DFT results

| formula | case | theory | remark | electron work function [eV] |
|---|---|---|---|---|
| CuSnO2 | sheet, +2.4% biaxial strain in its plane | RPBE | doubtful | 5.2 |
| cerium tritelluride | 2D sheet | LDA | doubtful | 4.8 |
| GeBiSbS4 | sheet, +4% uniaxial strain in its plane, at right angles to a shortest lattice vector | LDA | doubtful | 6.3 |
| Ti2Sn2MoSe10 (titanium tin molybdenum selenide) | 2D sheet | revPBE | - | 5.3 |
| IrAsI | 2D sheet, +3% in-plane biaxial strain | PBEsol | doubtful | 4.0 |
| CoNiBr4 (cobalt nickel bromide) | 2D sheet | PBEsol | - | 5.7 |
| Ti3SeS5 | 2D sheet | PBE | - | 5.5 |
| SnSSe | 2D sheet, constrained to the WSSe lattice | LDA | - | 5.4 |
| WMo2SnTe8 | sheet | PBE+D3(BJ) | doubtful | 4.5 |
| Hf2Te3S3 | 2D sheet, +2% in-plane biaxial strain | LDA | - | 4.8 |
| ZrSnS2Se2 | 2D sheet, -1.2% in-plane biaxial strain | WC | - | 5.9 |
| HfTaSe2Te2 | 2D sheet, uniaxial ε = +1% along the shortest lattice translation | PBE | doubtful | 4.4 |